Simulation summary

Crystal; Symmetry; System; expt.; Theory; Remark; Calculated band gap [eV]
BiCdAg; C2/m; on the lattice of AgZnBi; -; r2SCAN; -; 0.00
Ag2MgSiS4; I-4; -; -; BEEF-vdW; -; 1.84
Al3GaN3As; Pm; -; -; rMS-RPBEl; -; 0.00
ordered BaYAgSe0.5S2.5; Cm; on the lattice of Ba2La2Ag2SeS5; -; r2SCAN; -; 1.57
WTi3CN3; P4/mmm; -; -; HSE06; -; 0.00
Nb6Pt3CuNi2; C2/m; -; -; vdW-DF2; -; 0.00
NiSi; P6_3/mmc; -; NiSi (Pnma): band gap = 0 eV (metallic, no gap); BEEF-vdW; -; 0.00
TiFe4Pd; F-43m; -; -; PBEsol; doubtful; 0.00
Ga3CuAs2Te2; P-4m2; -0.5% biaxial strain in the (110) plane; -; HSE06; -; 0.96
Al3Ag; C2/c; -; -; r2SCAN; -; 0.00
Sr2AlGeP; P21/m; -; -; r2SCAN0; -; 1.16
CaCdCu4O6; Pmm2; -1.5% biaxial strain in the (100) plane; -; HSE12s; -; 0.00
GaLa7O12; P1; -; -; HSE06; -; 5.35
BiAlSe; P2_1/m; -; -; r2SCAN+rVV10; -; 0.69
LuScS2BrCl; Pmm2; -; -; HSE06+D3; -; 3.29
Sn3Ga3Sr2BaH3; R3; -; -; PBEsol; -; 0.49
B4NPAs2; Pm; -; -; HSE12; -; 1.16
Ir2WNb; Pmmm; -; -; SCAN; -; 0.00
ordered ZrSe1.75S0.25; Cm; -; -; HSE06; -; 1.08
PbTaTi2; P4/mmm; -; -; HSE06; -; 0.00
WV6Si; Pm-3; -; -; r2SCAN+SOC; -; 0.00
GaSb-I; -; +2.4% shear strain between [001] and [110]; unstrained GaSb (sphalerite, F-43m): band gap = 0.7 eV; mBJ; -; 0.71
AlGa2BP4; R3m; -; -; HISS; -; 2.06
ordered K0.5Rb0.5AgO2; Amm2; -; -; DD-r2SCANH; -; 3.66
AlGa2P2As; I-4m2; -2.25% biaxial strain in the (001) plane; -; LDA (VWN); -; 1.12
Al2Sr3As4; C2/c; -; -; LDA; -; 1.10
MgP4; P2_1/c; at 7.5 GPa; -; M06-HF; -; 4.87
NiV4; C2/m; -1.5% biaxial strain in the (001) plane; -; LDA; -; 0.00
ordered Rb0.5Na0.5MgAs; P4mm; -; -; PBE0-1/3; -; 2.52
ordered Mg0.5Zn0.5Te; P-4m2; -1.5% biaxial strain in the (001) plane; -; PBEsol; -; 1.64
Mo3V4Ti; P4/mmm; -; -; SCAN; -; 0.00
HgCd2Mg3S6; C2/m; -; -; HLE17; -; 1.93